Formula  Symmetry  System  Functional  Remark  Result
Sn2SeS3  -  neutral S vacancy in a sheet, 36-atom cell, from the pure elements  GGA-PBEsol  doubtful: it includes the strain energy of another functional's geometry  ΔEf 1.62 eV
Fe₇Co  Im3̄m, cubic  substitutional zinc impurity at the iron site (next to 8 Fe), with 7.14% zinc  GGA-PBEsol  doubtful  density of states N(E) averaged over approximately EF ± 0.4 eV 0.775 states/eV per atom